When Cu on Zn's site next to Li on Zn's site in wurtzite ZnO (space group P63mc) (charge -1, spin 1/2, about Cs symmetry, nucleus: O with 1 Cu at 1.86 Å, 2 Zn at 1.94 Å and 1 Li at 2.03 Å, 1.86 Å from the atom with the most spin) is calculated with HSE06 hybrid DFT, the ¹⁷O principal hyperfine coupling constant (smallest in magnitude) is -13.5 MHz, the intermediate-magnitude principal value of the ¹⁷O hyperfine tensor is -13.6 MHz, the ¹⁷O A-tensor eigenvalue of largest magnitude is -72.9 MHz and the core-polarization contribution to the ¹⁷O isotropic hyperfine coupling constant is 15.9 MHz.